First-principles data

* Ba16PbCo15O48 in P-1: r2SCAN+U (remark: the magnetic order is undecided) net magnetic moment μ 0.04 μB/atom
* Hf2HgN in Cmcm: DFT (r2SCAN) crystallographic density Dx 14.60 g/cm³, energy relative to the most stable decomposition products 30 meV atom⁻¹, cohesive energy 5.54 eV per atom, DOS at the Fermi level 0.39 per eV per atom
* Cu7TiV8O32 in P1: r2SCAN+U+rVV10 bulk modulus 99 GPa
* Sm3RuGa3 in C2/m: r2SCAN+rVV10 bulk modulus 78 GPa
* PdPt7 in Fm-3m: DFT (r2SCAN) average volume per atom 15.2 Å3/atom
* La16CoO16Se3S8 in Cm: DFT (r2SCAN) average volume per atom 20.4 Å3/atom
* TmNi3Zn9 in C2/m: DFT (r2SCAN) average volume per atom 13.9 Å3/atom
* PtGe2 (platinum digermanide) in Pnnm, (101) face: RPBE workfunction 4.33 eV